When an O atom (bonded to 3 In and 1 Ga; 2.68 Å from the defect) at interstitial H (charge -1; as H on metal; nearest metals Ga at 1.6 Å, Ga at 2.3 Å, In at 2.5 Å, Ga at 3.0 Å and Ga at 3.2 Å) in amorphous InGaZnO4 (cooled at 270 K/ps) is calculated with HSE06 on r²SCAN geometries (remark: such values missed their lab check; a learned potential made the glass; usually not the lowest form at this charge), the oxygen-17 quadrupolar coupling C_Q is -3.11 MHz.
When the reaction O-H* + HfCp2Me2 → O-Hf(C5H5)2Me* + CH4 (HfCp2Me2 = bis(cyclopentadienyl)dimethylhafnium) at a full inhibitor layer of butylphosphonic acid (bound by BuPO3H2 + OH* → PC4H10O3* + H2O; 3.4 per nm²), less one molecule per cell, on amorphous SiO2 with 4.1 OH per nm² (1.45 nm² cell, gas at 10 Pa) is calculated with transition-state theory on rev-vdW-DF2//r²SCAN+rVV10 (remark: not checked against measurements; a higher saddle may lie on the way; a spectator ligand has slipped on or left its metal; one patch of a glass that a learned potential made; the slab has a lower form; with estimated vibrations), the log10 of the net rate per site in s⁻¹ at 150 °C, for this reaction in the absence of competing ones is -5.4, the log10 of the net rate per site in s⁻¹ at 250 °C, for this reaction in the absence of competing ones is -5.1 and the log10 of the net rate per site in s⁻¹ at 350 °C, for this reaction in the absence of competing ones is -4.8.
We ran optB88-vdW//r²SCAN+rVV10 on the reaction [C5H4N]* + MoO2Cl2 → Cl* + [C5H4N]MoO2Cl* at a full inhibitor layer of pyridine (bound by pyridine → C5H4N* + H*; 3.8 per nm²) on clean (001) surface of C54-TiSi2 (in-plane cell area 1.57 nm²) (remark: not checked against measurements; the slab has a lower form) and found that its ΔE, separated reactants → adsorbed products is -0.29 eV.
We ran LC-ωPBE-D3(BJ)/SMD//B3LYP-D4 with no outer waters on the aqueous conversion of [Zn(C3H2O4)(H2O)4] (octahedral, singlet, ligand bound by 2 carboxyl O) to [Zn(C3H2O4)(H2O)3] (trigonal bipyramidal, singlet, ligand bound by 2 carboxyl O) (balanced by liquid water; ligand, in any protonation state: malonate) (remark: not checked against measurements) and found that its standard Gibbs energy change (ΔG°, 25 °C) is -3.2 kJ/mol.
When an isolated pair of neutral Ne and V atoms (lowest electronic state found, head-on collision, by centre-of-mass energy) is calculated with scalar-relativistic MP2 (remark: not checked against measurements), the minimum interatomic separation R_min in a collision at 1 eV is 1.854 angstrom, the minimum interatomic separation R_min in a collision at 3 eV is 1.610 angstrom, the minimum interatomic separation R_min in a collision at 10 eV is 1.349 angstrom, the minimum interatomic separation R_min in a collision at 30 eV is 1.104 angstrom, the minimum interatomic separation R_min in a collision at 100 eV is 0.810 angstrom and the minimum interatomic separation R_min in a collision at 300 eV is 0.586 angstrom.
We ran optB88-vdW//rev-vdW-DF2 on the dissociation of adsorbed SiH2F into adsorbed SiH2 and F on the Co/Si-terminated CoSi(100) surface (remark: not checked against measurements) and found that its ΔE_rxn (species adsorbed separately) is 0.34 eV.
When Si–C bond cleavage in the SiC or SiCO cluster model Si(OH)3-CH2SiH3 by HF2⁻ in aqueous solution (no further explicit waters, etchant at 1 mol/L, associative path) is calculated with ωB97M-V/C-PCM//B3LYP-D4 (remark: this method missed its lab check; with so few waters the separated reactants lie too high, so the etchant seems too reactive), the complexation free energy at 25 °C (reactant complex minus separated reactants) is -2.3 kJ/mol, the Gibbs energy of activation Δ‡G for TS1 measured from the isolated reactants (formation of the Si-F bond, 25 °C) is 41.9 kJ/mol, the G_rel of the intermediate (adduct, 25 °C, separated reactants as reference) is 23.0 kJ/mol, the Gibbs free energy of TS2 (Si–C bond cleavage with H transfer) relative to the separated reactants at 25 °C is 121.8 kJ/mol and the G_rel of the product complex (25 °C, reference: infinitely separated reactants) is -101.0 kJ/mol.
When Al(CH3)3 adsorbed on Al-precovered Ru(0001) with 13.8 Al atoms per nm² (slab cell with a surface area of 1.02 nm²) is calculated with rev-vdW-DF2 (remark: this method missed its lab check on clean surfaces; an adsorbed state may be short-lived), the energy of adsorption (negative = exothermic) is -0.57 eV.
When the gas-phase oxidative addition Ru(dmbd)(CO)2 + CH3OH → RuH(CH3O)(dmbd)(CO)2 (dmbd: 2,3-dimethylbutadiene) is calculated with transition-state theory with Eckart tunneling on ωB97M-V//ωB97X-D3(BJ) (remark: this method missed its lab check on rates; part of the path wasn't followed, so the barrier may be higher; may be far slower at low pressure), the log10 k at 100 °C (high-pressure limit, k in cm³ molecule⁻¹ s⁻¹) is -26.2, the log10 k at 200 °C (high-pressure limit, k in cm³ molecule⁻¹ s⁻¹) is -23.9, the log10 k at 300 °C (high-pressure limit, k in cm³ molecule⁻¹ s⁻¹) is -22.3 and the log10 k at 400 °C (high-pressure limit, k in cm³ molecule⁻¹ s⁻¹) is -21.2.
When the reaction BH3(g) + H* → BH2* + H2(g) (exchange with a surface group; the two bonds swap partners) at a surface Si atom that is rebonded to a step on H-covered Si(001)-2×1 with rebonded SB steps (4.73 nm² cell) is calculated with RPBE//r²SCAN+rVV10 (remark: not checked against measurements), the E_ads of the unreacted molecule (negative = bound) is -0.49 eV.
When an F atom (bonded to Mo; accepting an H bond from O; one of 5 alike) of intact adsorbed MoF6 on α-Al2O3 (0001) (hydroxylated, bridging OH: 15.3 nm⁻²) (adsorption density 0.73 nm⁻²) is calculated with r²SCAN on r²SCAN+rVV10 geometries (remark: a bond of the surface opens), the ground-state Bader charge of F is -0.60 e and the initial-state F 1s CLS range over like atoms (max − min) is 0.31 eV.
We ran optB88-vdW//rev-vdW-DF2 on the elementary step SiH2* → SiH* + H* on Si-terminated MoSi2(10-11) (hexagonal phase) (remark: the same calculation in rev-vdW-DF2 missed its lab check; no saddle was found on the path) and found that its energy of the highest point on the proposed path relative to the adsorbed reactant is 0.02 eV.